Simulation summary

Sb2Se (space group C2/m) by MACE-MPA-0 (machine-learned potential) (remark: doubtful: it relaxed to a cell whose proportions differ from the given one's by over 8%) => volume 34.7 A^3/atom
SrPdNiZn5 (space group Imm2) by MGGAC => computed electronic band gap 0.00 eV
Cu<sub>2</sub>VTe<sub>3</sub>Se (space group Cm) by r2SCAN+D3(BJ) => ρ 5.788 g/cm3, mean nearest-neighbour distance 2.412 angstrom, lattice parameter along the a axis 8.111 angstrom, lattice constant b 7.918 angstrom, unit cell dimension c 5.732 angstrom, β (conventional cell) 94.26 °
EuAuBi (space group P6<sub>3</sub>/mmc), with the lattice vectors of EuCuBi by r2SCAN meta-GGA => net spin moment 2.34 Bohr magnetons per atom
LiZnCdGaSe<sub>4</sub> (space group I-4), ε<sub>biax</sub> = +2.25% in the (110) plane by DFT (PBEsol) => volume 24.7 A^3/atom
CoCu7 (space group P-6m2) by PBEsol+SOC => computed electronic band gap 0.00 eV
MgHf3N4 (space group Pm-3m) by vdW-DF-cx => incompressibility 252 GPa
SrMgLiSi<sub>2</sub> (space group P4<sub>2</sub>/mmc), with the lattice vectors of SrMgZnSi<sub>2</sub> by PET-OMat-S (machine-learned potential) => elastic stiffness constant C<sub>44</sub> 49.46 GPa, ν<sub>H</sub> 0.181, polycrystalline longitudinal elastic wave velocity v<sub>l</sub> 5.985 km/s, polycrystalline shear wave velocity 3.735 km/s, Debye temperature from elastic constants 443.9 K
Ta<sub>3</sub>W<sub>3</sub>Mo<sub>2</sub> (space group Immm) by EAM (force field) => incompressibility 251 GPa
NiGeO<sub>3</sub> (space group R32) by DFT (PBEsol) => elastic stiffness constant C<sub>44</sub> 97.00 GPa, largest local magnetic moment (spin contribution) 1.551 μ_B, ν<sub>H</sub> 0.300, polycrystalline longitudinal elastic wave velocity v<sub>l</sub> 7.471 km/s, polycrystalline shear wave velocity 3.991 km/s, Debye temperature from elastic constants 627.0 K
Cd<sub>4</sub>GeTe<sub>5</sub> (space group R-3m) by HSE06 hybrid DFT => computed electronic band gap 0.00 eV
SrCaMgPAs (space group Cmc21) by HSE06 hybrid DFT => computed electronic band gap 1.86 eV
Ga8P4As3Sb (space group P3m1) by r2SCANh => computed direct gap E<sub>g</sub>,dir 0.576 eV
Nb<sub>2</sub>MoO<sub>8</sub> (space group C2/m) by r2SCAN meta-GGA => volume 13.8 A^3/atom
Nb2MoReSe8 (space group P3m1), -3% biaxial strain in the (0001) plane, other dimensions held by rVV10 => computed electronic band gap 0.00 eV
Ge2SnS3Se3 (space group P3m1) by HSE12s => computed electronic band gap 0.50 eV
Na4CsH5 (space group R-3m) by vdW-DF3-opt2 => computed direct gap E<sub>g</sub>,dir 2.100 eV
AuCu<sub>4</sub>In (space group Cmmm), with the lattice vectors of AuAg<sub>4</sub>In by r2SCAN meta-GGA => D(E) averaged from about 0.2 eV below to about 0.2 eV above E<sub>F</sub> 0.310 states/eV per atom
HgSnSeTe (space group Amm2) by rVV10 => heat of formation -0.12 eV/atom
MnHfSb<sub>2</sub> (space group P-3m1) by r2SCAN meta-GGA => D(E) averaged from about 0.2 eV below to about 0.2 eV above E<sub>F</sub> 0.377 states/eV per atom, avg. Fermi velocity v<sub>F</sub> 6.335 10⁵ m/s, spin polarization P close to the Fermi level -5.64 %, arithmetic mean of the Voigt and Reuss shear moduli 41.80 GPa, Hill-averaged Young's modulus 103.8 GPa, elastic stiffness constant C<sub>11</sub> 104.5 GPa
SiC (space group P3m1) by HSE06 hybrid DFT => elastic stiffness constant C<sub>33</sub> 558.0 GPa, elastic stiffness constant C<sub>44</sub> 134.0 GPa, ν<sub>H</sub> 0.179, polycrystalline longitudinal elastic wave velocity v<sub>l</sub> 12.13 km/s, polycrystalline shear wave velocity 7.583 km/s, Debye temperature from elastic constants 1133 K [measured: SiC (6H, P63mc): Poisson's ratio 0.17; SiC (P63mc): transverse speed of sound 7.64 km/s (ceramic, pressureless sintered Enhanced Hexoloy, residual porosity, density 3.156 g/cm3, ultrasonic); SiC (phase not stated): longitudinal speed of sound 13.06 km/s, Debye temperature 1200 K (298 K)]
HfTiSi4 (space group F222), +1.2% biaxial strain in the (001) plane by DFT (PBEsol) => D(E) averaged from about 0.2 eV below to about 0.2 eV above E<sub>F</sub> 0.349 states/eV per atom, average in-plane stress (σ<sub>xx</sub> + σ<sub>yy</sub>)/2 (tensile > 0) 3.736 GPa
GeSn<sub>2</sub>Se<sub>2</sub>Te (space group Fmm2) by DFT (PBEsol) => heat of formation -0.31 eV/atom
Cu<sub>3</sub>BS<sub>4</sub> (space group I-42m) by PET-OMat-S (machine-learned potential) => elastic stiffness constant C<sub>44</sub> 32.87 GPa, ν<sub>H</sub> 0.366, polycrystalline longitudinal elastic wave velocity v<sub>l</sub> 5.543 km/s, polycrystalline shear wave velocity 2.547 km/s, Debye temperature from elastic constants 339.7 K